Computed values

| Formula | Space group | Case | Theory | Remark | Result |
|---|---|---|---|---|---|
| Lu4Sn3GeO14 | R-3m | - | r2SCAN | - | average electron effective mass 0.33 m0 |
| Li4CaP2 | Cmmm, no. 65 | - | r2SCAN | doubtful: two programs disagree under PBEsol | b-axis length 15.29 angstrom |
| V5Se4 | I4/m | - | PBEsol | - | cell volume per atom 15.3 Å3/atom |
| CdAgCsS2 | P2/c, no. 13 | - | HSE06 | - | cell volume per atom 29.6 Å3/atom |
| metacinnabar (mercuric sulfide) | - | uniaxial strain ∥ [111]: -3.6%, transverse dimensions constant | WC | - | E_strain 9.785 meV per atom; tension-positive uniaxial stress -3.265 GPa |
| LaRuRhPt3 | Imma | - | SevenNet-l3i5 (machine-learned potential) | - | lowest zone-center optical phonon frequency (negative if imaginary) 41.27 cm⁻¹ |
| MnCu3Zn4 | P4/mmm | -1.5% biaxial strain in the (100) plane | r2SCAN | - | magnetic moment 0.46 μB/atom |
| Al2SSeTe | Cm, no. 8 | - | PBEsol | - | Voigt–Reuss–Hill shear modulus 17.78 GPa; Young's modulus E in the Hill approximation 44.18 GPa; polycrystalline Poisson's ratio ν (Hill average) 0.242; longitudinal wave velocity of the polycrystalline aggregate 3.732 km s⁻¹; shear sound speed (polycrystalline) 2.176 km s⁻¹ |
| Cr3Nb3Ge2 | R32, no. 155 | - | PET-OMat-S (machine-learned potential) | - | Voigt–Reuss–Hill shear modulus 76.52 GPa; Young's modulus E in the Hill approximation 201.7 GPa; single-crystal elastic constant C11 286.0 GPa; single-crystal elastic constant C12 141.6 GPa; single-crystal elastic constant C13 131.0 GPa; single-crystal elastic constant C33 285.6 GPa |
| HgCu2SiTe4 | Pmn21, no. 31 | - | LDA | - | cell volume per atom 27.0 Å3/atom |
| CuIr3Hf2Si4 | P-4m2, no. 115 | - | HSEsol | - | electronic DOS in a window of about ±0.2 eV centered on the Fermi energy 0.335 states/eV per atom |
| SnAgSr | P-6m2, no. 187 | - | rMS-RPBEl | - | electronic DOS in a window of about ±0.2 eV centered on the Fermi energy 0.270 states/eV per atom |